Calculated properties

At the r2SCAN level, α-phase Ga2O3 (space group R-3c) with 3.12% of the Ga atoms replaced by Hf (1.3×10²¹ cm⁻³) (neutral dopants on a regular lattice, r2SCAN cell of the dopant-free crystal, SOC off) (remark: not checked against measurements) shows a free-electron-to-donor ratio n/ND of 1.